CsHf₂N₃ (space group #139) | r2SCAN | theoretical density: 9.16 g/cm^3 | cohesive energy: 6.06 eV/atom
Cu2RuCl5 (space group Cm) | revTPSS | theoretical density: 4.01 g/cm^3 | total density of states (TDOS) at EF: 0.65 per eV per atom
CrGeTe₃ (space group #148) | r²SCAN+rVV10 | theoretical density: 5.95 g/cm^3 | E_hull (compound itself excluded from the hull): -44 meV per atom | cohesive energy: 3.37 eV/atom; vs lab value: density = 6.091 g/cm³ (trigonal, 293 K, calculated from X-ray cell)
LiZr₂Pd₂ (space group #139) | r2SCAN | theoretical density: 7.62 g/cm^3 | E_hull (compound itself excluded from the hull): 2 meV per atom | cohesive energy: 4.78 eV/atom | total density of states (TDOS) at EF: 0.31 per eV per atom
K₂Pt₂In (space group #164) | r²SCAN+rVV10 | theoretical density: 5.31 g/cm^3 | E_hull (compound itself excluded from the hull): 63 meV per atom | cohesive energy: 3.62 eV/atom | total density of states (TDOS) at EF: 0.62 per eV per atom
Tl₄Ca₈MnTa₁₀NbO₃₉ (space group #1) | r²SCAN+U | theoretical density: 6.91 g/cm^3 | E_hull (compound itself excluded from the hull): 37 meV per atom
fcc Ag | r2SCAN | theoretical density: 10.36 g/cm^3 | E_hull (compound itself excluded from the hull): 2 meV per atom | cohesive energy: 2.87 eV/atom | total density of states (TDOS) at EF: 0.26 per eV per atom; vs lab value: density = 10.5 g/cm³ (pure), cohesive energy = 68.4 kcal/mol (298 K)
ZnGa₂TeS₃ (space group #1) | r2SCAN | theoretical density: 4.32 g/cm^3 | E_hull (compound itself excluded from the hull): 31 meV per atom | cohesive energy: 3.35 eV/atom
HfCu₆Zn₂Al₂Si₂ (space group #71) | r2SCAN | theoretical density: 7.70 g/cm^3 | E_hull (compound itself excluded from the hull): 114 meV per atom | cohesive energy: 3.95 eV/atom | total density of states (TDOS) at EF: 0.29 per eV per atom
NaBa₈Cu₃(AsO₄)₇(SO₄) (space group #1) | r²SCAN+U | theoretical density: 4.38 g/cm^3 | E_hull (compound itself excluded from the hull): 21 meV per atom
NiRu (space group Pmmn) | r2SCAN | theoretical density: 10.94 g/cm^3 | E_hull (compound itself excluded from the hull): 113 meV per atom | cohesive energy: 5.36 eV/atom | total density of states (TDOS) at EF: 0.97 per eV per atom
BaSi (space group Pnma) | r2SCAN | theoretical density: 4.39 g/cm^3 | E_hull (compound itself excluded from the hull): 11 meV per atom | cohesive energy: 3.87 eV/atom | total density of states (TDOS) at EF: 0.18 per eV per atom; vs lab value: BaSi (Cmcm): density = 4.433 g/cm³ (X-ray)